Simulation summary

When the gas-phase reaction cyclo[CH(CH3)CH2CH2CH2CH2CH2] → cyclo[C(CH3)CH2CH2CH2CH2CH] + H2 is calculated with r²SCAN+rVV10//PBE0-D3(BJ) (remark: not checked against measurements), the ΔrH(298 K) is 114.7 kJ mol⁻¹. We ran r²SCAN on Co dissolved interstitially in a-SiCN:H with 39% H (EF at midgap) (remark: not checked against measurements; the glass is a bond-switching model) and found that its ground-state charge state is 0.00 e. We ran r²SCAN+rVV10 on the reaction SiH3(g) + Cl* → SiH3Cl(g) (abstraction by a radical) at a surface Si atom on Cl:Si(111) surface (cell area 1.15 nm²) and found that its saddle-point distance R(Si···Cl) of the bond formed in the reaction is 2.65 Å and its TS bond length of the scissile Si-Cl bond is 2.19 Å. We ran HSE06 on a vacancy of As next to interstitial H in CuAu-I ordered InGaAs2 in P-4m2 (an ordered alloy, in its lowest form at each charge) (remark: not checked against measurements) and found that its relaxation volume ΔV_rel of the 0 charge state is -9.2 Å^3, its biaxial strain coefficient of the formation energy, (001) plane, tensile strain positive, charge state q = 0 is 101 meV/%, its minimum strain derivative of the defect formation energy over orientations, uniaxial tension along [100] of the tetragonal cell, charge state 0 is -32 meV/% and its maximum strain derivative of the defect formation energy over orientations, uniaxial tension along [100] of the tetragonal cell, charge state 0 is 131 meV/%. When iron in an interstitial position in beta-Si₃N₄ (charge -2, spin 1, about Cs symmetry, nucleus: Si with 4 N at 1.79 to 1.89 Å and 1 Fe at 2.29 Å, 2.29 Å from the atom with the most spin, mean of 2 alike) is calculated with PBEsol on HSE06 geometries, the local spin population from Voronoi analysis is -0.061 electrons. We ran r²SCAN on iron in an interstitial position in monoclinic HfO₂ in P2₁/c, #14 (most stable configuration on the diffusion path) (remark: a rival form or path lies close; not checked against measurements) and found that its relaxation volume for q = +3, EF at the VBM is 6.8 Å^3 and its relaxation volume for q = +3, EF at the CBM is 9.4 Å^3. When an In atom (bonded to 5 O at 2.03 to 2.45 Å) in am-In₂O₃ (defect-free, melt-quenched sample 2) is calculated with r²SCAN (remark: such values missed their lab check, which had only other elements; a learned potential made the glass), the quadrupole coupling constant C_Q of ¹¹⁵In is -193 MHz and the electric field gradient asymmetry parameter is 0.49. We ran r²SCAN-D4//ωB97X-D3(BJ) on the gas-phase ion-pair formation e⁻ + Si(NMe2)2(OEt) → Si(NMe2)2⁺ + OEt⁻ + e⁻ (remark: not checked against measurements) and found that its 0 K thermochemical threshold energy is 8.66 eV. When a freestanding (011̄2)-oriented α-Ga₂O₃ (corundum structure, R3̄c) film 6 cation layers thick (pristine surface, indexed using lattice parameters 5.0, 5.0 and 13.4 Å) is calculated with r²SCAN+rVV10 (remark: not checked against measurements), the mean d(M–O_3c) at the surface is 1.94 Å, the mean Bader charge of 3-coordinate oxygen at the surface is -1.26 e, the mean d(M–O_4c) at the surface is 2.02 Å and the mean Bader charge of 4-coordinate oxygen at the surface is -1.29 e. We ran r²SCAN on an extra Cu atom in amorphous Nb2O5 (mean over cells' lowest sites) (remark: not checked against measurements; a learned potential made the glass) and found that its (+2/+1) defect level above the top of the valence band is 2.02 eV. When the complex formed by oxygen incorporated on the carbon sublattice and a silicon vacancy in 3C-SiC in F4̄3m, #216 (3C polytype, charge +1, spin 3/2, about C3v symmetry, nucleus: Si with 4 C at 1.84 to 1.89 Å, 1.84 Å from the atom with the most spin, mean of 6 alike) is calculated with r²SCAN on HSE06 geometries (remark: a state with opposed spins is lower; not HSE06's ground state; the isotropic part lacks core polarization), the ²⁹Si isotropic hf coupling (Axx + Ayy + Azz)/3 is 11.1 MHz and the anisotropic ²⁹Si hyperfine constant b (A∥ = a + 2b) is 0.18 MHz. When H_i in low-density a-InGaZnO₄ (ρ = 4.75 g/cm³) (site mean) is calculated with HSE06 (remark: a learned potential made the glass; not checked against measurements), the lowest one-hop O–O proton transfer barrier, q = +1 is 0.77 eV. When (Y,Ge):ZrO₂, tetragonal P42/nmc, 6.25% Y plus 3.12% Ge cation-site substitution with compensating vacancies on 1.56% of O sites (fully relaxed Zr₂₉Y₂GeO₆₃ supercell, one special quasi-random structure) is calculated with LDA (remark: the same calculation in r2SCAN+rVV10 missed its lab check), the relative energy (polar Pca2_1 phase = 0) is -44.2 meV per formula unit. We ran r²SCAN+rVV10 on a single Ru adatom on Cu(111) with Mn in a quarter of its top layer (remark: this method missed its lab check on metal adatoms; functionals disagree on its spin; the added element's arrangement is assumed) and found that its Ead, free-atom reference (negative for exothermic adsorption) is -3.861 eV. When a stack of α-In2Se3 (fourfold side up), α-In2Se3 (fourfold side down) and α-In2Se3 (fourfold side down) (bottom to top) in AcBbA CbBaC AbBcA stacking (sites lettered from the bottom, anions in capitals) is calculated with LDA (remark: not checked against measurements; rough, as the gap is nearly or fully closed), the electrostatic potential jump from the vacuum below to the vacuum above is -735.7 mV and the out-of-plane 2D polarisation (positive upwards) is -6.514 pC/m. We ran r²SCAN on r²SCAN+rVV10 geometries on a free-standing (01-11) film of 6 cation layers cut from hexagonal (P-3m1) La2O3 (indexing cell 3.9 × 3.9 × 6.1 Å, surface cell 2×1, HF coverage per face: 5 per 55 Å²) (remark: not checked against measurements; sensitive to the arrangement of H) and found that its magnitude of the vacuum-level step across the film is 0.00 eV. When the gas-phase dissociation WOCl3 → WCl3 + O is calculated with ωB97M-V//ωB97X-D3(BJ) (remark: not checked against measurements), the 0 K bond dissociation energy is 6.86 eV. When a Ga atom (bonded to 4 O at 1.85 to 1.88 Å) in amorphous indium-gallium oxide (1:2 In:Ga) (defect-free, melt-quenched sample 2) is calculated with HSE06 on r²SCAN geometries (remark: such values missed their lab check; a learned potential made the glass), the ⁷¹Ga quadrupole coupling constant (C_Q) is 9.9 MHz. When a free pair of neutral beryllium and osmium atoms (lowest-energy state found, with respect to the isolated atoms) is calculated with scalar-relativistic MP2 (remark: not checked against measurements; lacks spin-orbit coupling, which matters here; less sure, as one determinant describes the pair poorly), the E_int at R = 1.8 Å is -1.721 eV. When wurtzite AlN with Mg on 8.33% of the cation sites and Si on 8.33% of the cation sites (stress-free, one quasi-random Al40Mg4Si4N48 cell, lowest unconstrained path found for polarization reversal in 48 formula units) is calculated with r²SCAN (remark: not checked against measurements), the ΔEsw (switching barrier) is 82.8 meV per formula unit. When adsorbed NF₃ on the Si₀.₅Ge₀.₅(100)-2×1 surface with singly Cl-terminated dimers (one Cl per dimer atom) (coverage 0.82 × 10¹⁴ cm⁻², molecular state) is calculated with r²SCAN+rVV10 (remark: one random arrangement of the alloy; at best metastable, as a reacted form is lower in r2SCAN+rVV10), the adsorbate net charge from Bader analysis is -0.02 e and the adsorption-induced vacuum level shift is 0.07 eV. We ran a collision-limit estimate on r²SCAN-D4//PBE0-D3(BJ) on the gas-phase reaction SbMe2Et → SbMe2 + Et (remark: not checked against measurements) and found that its log₁₀ of the upper-bound high-pressure-limit rate coefficient in s⁻¹ at 200 °C is -3.8, its log₁₀ of the upper-bound high-pressure-limit rate coefficient in s⁻¹ at 300 °C is 0.2 and its log₁₀ of the upper-bound high-pressure-limit rate coefficient in s⁻¹ at 400 °C is 3.0. When the gas-phase dissociative ionization e⁻ + RuOF4 → RuOF3 + F⁺ + 2 e⁻ is calculated with ωB97M-V//ωB97X-D3(BJ) (remark: not checked against measurements), the 0 K thermochemical threshold energy is 20.19 eV. When HI* → H* + I* on W(110) is calculated with optB88-vdW//rev-vdW-DF2 (remark: not checked against measurements), the reaction energy E_rxn, non-interacting separate adsorbates is -2.37 eV.